First-principles data

Q: What does LC-ωPBE give for pyrochlore Pb2Ta2O7 (Fd-3m)?
A: The calculated band gap E_g is 7.55 eV.

Q: What does r²SCAN+rVV10 give for Fe substituting for Sn in stannite Cu2CdSnSe4 (I-42m) (1 in 4)?
A: The total spin magnetic moment of the cell is 4 Bohr magnetons and the maximum spin magnetic moment on a single atom is 3.569 Bohr magnetons.

Task: estimate the SevenNet-0 (machine-learned potential) result for a substitutional silver impurity at the titanium site (AgTi) in TiS2 (I4_1/amd, tetragonal) (site fraction 1/8).
Answer: ΔE_sub 4.98 eV

Q: What does TM give for 1T-NbS2?
A: The electronic density of states near the Fermi level (within about 0.4 eV) is 0.541 states/eV per atom.

Task: estimate the DFT (r2SCAN) result for the (110) surface of CoCu8 (I4/mmm) (10.6 Å film).
Answer: electronic density of states near the Fermi level (within about 0.2 eV) 0.365 states/eV per atom, spin polarization near E_F -17.47 % and maximum spin magnetic moment on a single atom 1.855 Bohr magnetons

Q: What does WC give for the (110) surface of ScVFe2 (P4/mmm) (10.3 Å film)?
A: The work function φ is 3.54 eV.

Task: estimate the HISS result for the (10-10) facet of Sc2ZnAl3 (P6_3/mmc, hexagonal) (t_film = 13.8 Å).
Answer: electronic density of states near the Fermi level (within about 0.2 eV) 0.543 states/eV per atom

Q: What does DFT (LDA) give for V5Cr4Zn (P4/mmm, tetragonal)?
A: The electronic density of states near the Fermi level (within about 0.2 eV) is 0.884 states/eV per atom.

Task: estimate the DFT (r2SCAN) result for the (001) facet of Cs2PbBrI3 (Immm, orthorhombic) (t_film = 9.5 Å).
Answer: calculated band gap E_g 2.21 eV

Task: estimate the DFT (r2SCAN) result for Ta2InSe2S2 (Imm2, orthorhombic).
Answer: electronic density of states near the Fermi level (within about 0.2 eV) 0.356 states/eV per atom

Q: What does AM05 give for Ta5Pd (P-1)?
A: The electronic density of states near the Fermi level (within about 0.4 eV) is 0.783 states/eV per atom.

Q: What does DFT-PBEsol give for a (001)-cut slab of CoNi (~8 Å slab cut parallel to {10-11} of the hexagonal parent structure, with Fe occupying the outermost Co sites)?
A: The electronic density of states near the Fermi level (within about 0.2 eV) is 1.267 states/eV per atom, the spin polarization near E_F is -73.95 % and the maximum spin magnetic moment on a single atom is 2.747 Bohr magnetons.

Q: What does DFT-PBEsol give for the (110) facet of SrGaSb (Pnma, orthorhombic) (t_film = 8.3 Å)?
A: The E_surf is 0.61 J m-2.

Task: estimate the MEAM (force field) result for the (11-20) facet of Co5Pd3 (P3m1, trigonal) (t_film = 5.2 Å).
Answer: E_surf 2.00 J m-2

Q: What does vdW-DF-cx give for a substitutional lead impurity at the indium site (PbIn) (next to 9 In) in CoIn8 (P31m, trigonal) (site fraction 1/24)?
A: The electronic density of states near the Fermi level (within about 0.4 eV) is 0.511 states/eV per atom.

Q: What does hybrid DFT (HSE06) give for a substitutional zirconium impurity at the titanium site (ZrTi) in Ti2Rh6B (Fm-3m, cubic) (site fraction 1/8)?
A: The electronic density of states near the Fermi level (within about 0.4 eV) is 0.419 states/eV per atom.

Q: What does hybrid DFT (HSE06) give for the (001) facet of CV2 (Pbcn, orthorhombic) (t_film = 12.5 Å)?
A: The electronic density of states near the Fermi level (within about 0.2 eV) is 0.236 states/eV per atom.

Task: estimate the hybrid DFT (HSE06) result for a neutral Ru vacancy in Ru2RhAl3 (P-3m1) (36-atom cell).
Answer: electronic density of states near the Fermi level (within about 0.4 eV) 0.256 states/eV per atom

Task: estimate the HLE17 result for a neutral interstitial copper atom (Cu_i) in RuGaF6 (R-3, rhombohedral) (32 atoms/cell).
Answer: total spin magnetic moment of the cell 3 Bohr magnetons and maximum spin magnetic moment on a single atom 0.705 Bohr magnetons

Q: What does DFT (r2SCAN) give for the (100) facet of TiGeO4 (I-4m2, tetragonal) (t_film = 9.3 Å)?
A: The calculated band gap E_g is 2.83 eV.

Q: What does WC give for an ultrathin sheet of CuC4N2H4Cl2?
A: The IP is 5.42 eV.

Task: estimate the rVV10 result for As substituting for P in Nb4InC2P (P-6m2) (1 in 4).
Answer: electronic density of states near the Fermi level (within about 0.4 eV) 0.434 states/eV per atom

Q: What does DFT-PBEsol give for Ru2Te3 (R-3, rhombohedral)?
A: The formation energy is -0.12 eV per atom.

Q: What does PET-OMAD-S+D3(BJ) (machine-learned potential) give for S substituting for Se (next to 2 Pt and 1 Sn) in SnPtSe4 (C2/m) (1 in 24)?
A: The ΔE_sub is -0.21 eV.